Computed values

We ran HSE06 on O at the N position (O_N) (site 1 of 2) in rhombohedral ZrHf2N2 (space group R3m, rhombohedral) (1 out of 14) and found that its substitution energy is -1.41 eV. When a (010) thin film of AgW5 (thickness ≈ 14 Å, indexed as {100} in the underlying cubic cell, Re substituted for the outermost W) is calculated with HSE12s, the work function φ is 4.34 eV.